DFT results

CaCd₂Na₂Te₄ (C2/m) by MACE-MPA-0 (machine-learned potential) (remark: without LO-TO splitting) => ω_max(Γ) 183 1/cm